monoclinic ZrO2 in P21/c, complex formed by a calcium substitutional on zirconium and an oxygen-site vacancy (Ca_{Zr}–V_{O}), charge -1, spin 1/2, on the O site with 3 Zr at a mean 2.09 Å, about C1 symmetry, nucleus: Zr with 7 O at 2.06 to 2.27 Å, 3.4 Å from the atom with the most spin
functional: DD-PBE0 on HSE06 geometries
remark: hardly checked against measurements for such a metal; much of the isotropic part may be the PAW potential's error; the isotropic part is numerically unsure by about 3 MHz; the orbital term is left out, and may be large; the isotropic part lacks core polarization
isotropic ⁹¹Zr hyperfine coupling a: -9.42 MHz

HfZrO4 in Pc, Y on Hf's site next to interstitial H, polar orthorhombic phase, Hf and Zr in alternate (001) planes, charge +1, spin 1/2, about C1 symmetry, nucleus: Zr with 7 O at 2.09 to 2.27 Å, 2.11 Å from the atom with the most spin
functional: HSE06
remark: the isotropic part is numerically unsure by about 3 MHz; the isotropic part lacks core polarization
isotropic ⁹¹Zr hyperfine coupling a: 10.8 MHz